Formula  Space group  Method  Colour CIELAB (L*)  Colour CIELAB (a*)  Colour CIELAB (b*)  Colour CIELAB (C*)
intermetallic Li4AgAl  Immm  r²SCAN  89  -2  8  8
intermetallic Ca2AgSn3  Cm  r²SCAN  80  0.00  -1  1